According to r2SCAN, Mg2TeS4 (Fdd2) has a hole mass (along c) of 0.69 m_e, a hole mass (along b) of 1.2 m_e and a hole mass (along a) of 1.4 m_e.
At the r²SCAN + spin-orbit coupling level, La2CdB10O19 (C2) shows a r2SCAN gap with the coupling of 5.34 eV.
According to r2SCAN, Ca$_{2}$Cu$_{3}$Ge$_{5}$ (Ibam, No. 72) has a permittivity at 633 nm (ε1) of 1.0 and a permittivity at 633 nm (ε2) of 19.
According to r2SCAN, Y$_{2}$NiSi (P2$_{1}$/m, No. 11) has an electrons per atom (filled shells, Y 4d) of 2.0, a band centre from the Fermi level (filled shells, Y 4d) of -1.99 eV, an electrons per atom (filled shells, Ni 3d) of 8.9, a band centre from the Fermi level (filled shells, Ni 3d) of -1.89 eV, an electrons per atom (filled shells, Si 3p) of 3.3 and a band centre from the Fermi level (filled shells, Si 3p) of -2.43 eV.
According to r²SCAN+rVV10, RbMgAsS$_{3}$ (P2$_{1}$/m, No. 11) has a mean electron effective mass of 0.46 m_e.
At the r2SCAN level, Ba$_{2}$Zn$_{5}$Al$_{3}$ (P$\bar{4}$m2, No. 115) shows an interband ε2 (3 eV) of 13 and an interband ε2 (5 eV) of 4.3.
At the r2SCAN level, BaMg$_{3}$In$_{9}$ (C2/m, No. 12) shows a states at the Fermi level per eV per atom of its element (Ba 5d) of 0.39, a states at the Fermi level per eV per atom of its element (In 5s) of 0.13 and a states at the Fermi level per eV per atom of its element (In 5p) of 0.33.
According to r2SCAN, La$_{2}$Ir$_{4}$SnSi$_{3}$ (P$\bar{4}$m2, No. 115) has a colour CIELAB (L*) of 75, a colour CIELAB (a*) of -1, a colour CIELAB (b*) of 4 and a colour CIELAB (C*) of 5.
At the r2SCAN level, Mn$_{2}$FeIrP$_{2}$ (Pmc2$_{1}$, No. 26) shows a states at the Fermi level per eV per atom of its element (Mn 3d) of 0.56, a states at the Fermi level per eV per atom of its element (Fe 3d) of 1.02, a states at the Fermi level per eV per atom of its element (Ir 5d) of 0.45 and a states at the Fermi level per eV per atom of its element (P 3p) of 0.24.
At the r²SCAN+rVV10 level, C$_{9}$H$_{15}$N$_{5}$O$_{3}$ (P$\bar{1}$, No. 2) shows a mean Bader charge (C) of 0.65 e, a mean Bader charge (H) of 0.18 e, a mean Bader charge (O) of -1.02 e and a mean Bader charge (N) of -1.10 e.
According to r2SCAN, Ba2YTaO6 (I4/m) has an electrons per atom (filled shells, Ba 5p) of 5.9, a band centre from the valence band top (filled shells, Ba 5p) of -10.62 eV, an electrons per atom (filled shells, Y 4d) of 1.3, a band centre from the valence band top (filled shells, Y 4d) of -2.32 eV, an electrons per atom (filled shells, Ta 5d) of 2.4 and a band centre from the valence band top (filled shells, Ta 5d) of -3.10 eV.
At the r2SCAN level, CaLaMg$_{2}$ (P4/mmm, No. 123) shows a permittivity at 633 nm (ε1) of -7.9 and a permittivity at 633 nm (ε2) of 15.
At the r2SCAN level, Ba$_{5}$Al$_{2}$Ge$_{7}$ (C2/m, No. 12) shows a states at the Fermi level of 0.32 per eV per atom.
According to r²SCAN+U+rVV10, RbTl$_{2}$MoBr$_{6}$ (P2$_{1}$/c, No. 14) has a nearest neighbours (Mo–Br) of 2.62 Å, a nearest neighbours (Tl–Br) of 3.21 Å and a nearest neighbours (Rb–Br) of 3.31 Å.
At the r²SCAN+rVV10 shifted to the HSE06 gap level, YBi3Te6 (P21/m) shows a calculated onset above band gap of 0.18 eV, an onset of direct absorption at 10 per μm of 1.70 eV, a direct absorption at 589 nm of 43 per μm and an efficiency of an ideal solar cell 0.5 μm thick by direct absorption of 26.3 %.
According to HSE06, Ba$_{4}$FeGa$_{2}$S$_{6}$F$_{4}$ (Pnma, No. 62) has a calculated band gap of 3.4 eV.